Formula; Symmetry; Case; Theory; Result
eta2-AlCu; -; +3% uniaxial strain along [001]; DFT (LDA); "density of electronic states g(E) within roughly 0.2 eV on either side of the Fermi level 0.205 states/eV per atom; total energy per atom referenced to zero strain 5.922 meV/atom; uniaxial stress (+ tensile, − compressive) 4.863 GPa"
SnGe7; P-43m, No. 215; -; GFN1-xTB (tight binding); density of electronic states g(E) within roughly 0.2 eV on either side of the Fermi level 0.044 states/eV per atom
MoWS6; P4mm, No. 99; -; DFT-PBE; density of electronic states g(E) within roughly 0.2 eV on either side of the Fermi level 0.268 states/eV per atom
SnGe2; Pnnm, No. 58; -; vdW-DF; density of electronic states g(E) within roughly 0.2 eV on either side of the Fermi level 0.533 states/eV per atom